Calculated properties

crystal & space group & case & method & result \\
\hline
Cd3HgSTe3 & P3m1 & -0.5% [11-20] uniaxial strain & Stillinger-Weber (force field) & lowest optical phonon at the zone centre (negative if imaginary) 33.80 cm⁻¹ \\
stannite Cu2CdSiTe4 & - & (001)-plane biaxial strain: +1% & TASK & calculated smallest direct gap 1.096 eV \\